Computed values

Task: estimate the DFT (r2SCAN) result for Ag₂HgSiSe₂S₂ (space group C2).
Answer: calculated least direct gap 0.81 eV

Q: What does DFT (r2SCAN) give for W₆Mo (101̄1) (space group R3̄)?
A: The surface energy is 3.77 J/m².

Task: estimate the DFT (r2SCAN) result for HfCoZn (130) (space group Cmcm).
Answer: adsorption energy of H by r2SCAN -0.96 eV, adsorption energy of OH by r2SCAN -1.883 eV and adsorption energy of H less that of OH by r2SCAN 0.92 eV

Q: What does DFT (PBEsol) give for TmCoGe (102) (space group Pnma) (non-spin-polarized)?
A: The surface energy is 1.68 J/m².

Task: estimate the DFT (r2SCAN) result for SrZn2O3 (space group Cmc21).
Answer: density 5.21 g/cm³, energy above competing phases 23 meV/atom and cohesive energy 4.28 eV/atom

Q: What does DFT (r2SCAN) give for ZnIn₂GeO₆ (space group R3)?
A: The density is 6.87 g/cm³, the energy above competing phases is 45 meV/atom and the cohesive energy is 4.46 eV/atom.

Task: estimate the DFT (r2SCAN) result for the (110) surface of Pd13Te3 (space group Fd-3m).
Answer: adsorption energy of O by r2SCAN 1.16 eV, adsorption energy of CO by r2SCAN -2.06 eV and adsorption energy of O less that of CO by r2SCAN 3.222 eV

Q: What does r2SCANh give for Al₃₅SiAs₁₈P₁₈ (space group Pm)?
A: The formation energy is -0.68 eV per atom.